Crystal & Space group & System & Functional & Result \\
\hline
Ca2PtO4 & Pbam & temperature: 300 & HSE06 & κ$_L$ along the highest-κ$_L$ direction (BTE, HSE06, 300 K) 29.95 W/(m K); isotopically pure mean κ$_L$ at room temperature (HSE06, BTE) 16.27 W/(m K); τ$_{4ph}$⁻¹/τ$_{tot}$⁻¹ for heat-carrying phonons at room temperature (HSE06, Boltzmann equation) 7.8 %; phonon mean-free-path at a normalised accumulated thermal conductivity of 0.5 at room temperature (Peierls–Boltzmann equation, HSE06) 39.5 nm; BTE-calculated a-axis lattice thermal conductivity κ$_L$ at room temperature at the HSE06 level 7.34 W/(m K); lattice thermal conductivity along the b axis at room temperature from the Boltzmann transport equation with HSE06 11.02 W/(m K) \\
GaP$_{2}$RbSi$_{7}$ & P2$_{1}$/m & temperature: 300 & HSE06 & κ$_L$ along the highest-κ$_L$ direction (BTE, HSE06, 300 K) 14.79 W/(m K); isotopically pure mean κ$_L$ at room temperature (HSE06, BTE) 9.52 W/(m K); τ$_{4ph}$⁻¹/τ$_{tot}$⁻¹ for heat-carrying phonons at room temperature (HSE06, Boltzmann equation) 7.6 %; phonon mean-free-path at a normalised accumulated thermal conductivity of 0.5 at room temperature (Peierls–Boltzmann equation, HSE06) 26.8 nm; BTE-calculated a-axis lattice thermal conductivity κ$_L$ at room temperature at the HSE06 level 10.62 W/(m K); lattice thermal conductivity along the b axis at room temperature from the Boltzmann transport equation with HSE06 14.79 W/(m K) \\
monoclinic K$_5$CuO$_2$(O$_2$) & #9 & temperature: 300 & HSE06 & κ$_L$ along the highest-κ$_L$ direction (BTE, HSE06, 300 K) 1.24 W/(m K); isotopically pure mean κ$_L$ at room temperature (HSE06, BTE) 0.96 W/(m K); τ$_{4ph}$⁻¹/τ$_{tot}$⁻¹ for heat-carrying phonons at room temperature (HSE06, Boltzmann equation) 14.1 %; phonon mean-free-path at a normalised accumulated thermal conductivity of 0.5 at room temperature (Peierls–Boltzmann equation, HSE06) 9.1 nm; BTE-calculated a-axis lattice thermal conductivity κ$_L$ at room temperature at the HSE06 level 1.24 W/(m K); lattice thermal conductivity along the b axis at room temperature from the Boltzmann transport equation with HSE06 0.78 W/(m K) \\
Li3TaO4 & P2/c & - & HSE06 & κ$_L$ along the highest-κ$_L$ direction (BTE, HSE06, 300 K) 3.09 W/(m K) \\